DFT results

CaIrSi3 (No. 107)
functional: r2SCAN meta-GGA
E_f: -0.67 eV per atom

Cl4Cs2F2Hf (No. 12)
functional: r2SCAN+rVV10
E_f: -2.84 eV per atom

ScSe3Y (No. 63)
functional: r2SCAN+rVV10
E_f: -2.08 eV per atom

Ba2F2Fe2OS2 (No. 139)
functional: r2SCAN meta-GGA
E_f: -2.36 eV per atom

spiroffite (Mn2O8Te3)
functional: r2SCAN+U
E_f: -1.51 eV per atom

N6W5 (No. 193)
functional: r2SCAN meta-GGA
E_f: -0.51 eV per atom

AgCd2InSe4 (No. 121)
functional: r2SCAN+rVV10
E_f: -0.61 eV per atom

Pb3S2Br2 (C2/m)
functional: optB86b-vdW
E_f: -0.71 eV per atom

AlCuHg2Te4 (No. 121)
functional: r2SCAN+rVV10
E_f: -0.27 eV per atom

Fe2LaO7Sr2 (No. 139)
functional: r2SCAN meta-GGA
E_f: -2.63 eV per atom

Ca3WO6 (P21/c)
functional: r2SCAN+rVV10
E_f: -3.11 eV per atom
measured: formation enthalpy = -2933 kJ/mol (298 K)

TaFePd6 (P4/mmm)
functional: r2SCAN meta-GGA
E_f: -0.35 eV per atom

zinc oxysulfate (Zn3O(SO4)2) (No. 11)
functional: r2SCAN meta-GGA
E_f: -1.57 eV per atom
measured: Zn3O(SO4)2 (phase not stated): formation enthalpy = -2320.4 kJ/mol, or -1.7178 eV/atom (298 K)

Cu2SSe3SiZn (No. 8)
functional: r2SCAN meta-GGA
E_f: -0.53 eV per atom

La2OY2 (No. 123)
functional: r2SCAN+rVV10
E_f: -1.26 eV per atom

AgMg3Se4 (No. 121)
functional: r2SCAN+rVV10
E_f: -0.98 eV per atom

ordered Mg0.25Cd0.25Zn0.5Te (No. 121)
functional: r2SCAN+rVV10
E_f: -0.64 eV per atom

SnSe2 (Fdd2)
functional: HSE06+D3
E_f: -0.33 eV per atom
measured: SnSe2 (P-3m1): formation enthalpy = -125 kJ/mol (298 K)

B2Ti2Zn (No. 65)
functional: r2SCAN meta-GGA
E_f: -0.77 eV per atom

HgTe (F-43m), no spin
functional: r2SCANh
E_f: -0.24 eV per atom
measured: HgTe (F-43m): formation enthalpy = -7.6 kcal/mol (298 K)

Li2PdGa (F-43m)
functional: r2SCAN meta-GGA
E_f: -0.54 eV per atom

AlNi4Si3Y2 (No. 115)
functional: GGA-PBEsol
E_f: -0.87 eV per atom

HgS3Zn2 (No. 9)
functional: r2SCAN+rVV10
E_f: -0.71 eV per atom

BaLaF5 (C2/c)
functional: r2SCAN meta-GGA
E_f: -4.35 eV per atom